According to r²SCAN, BiIn [#187] (+2% strain along the [0001] axis, no transverse cell relaxation) has an average nearest-neighbor distance of 3.401 Å and a distance from indium to the closest atom in its first coordination shell of 3.401 Å.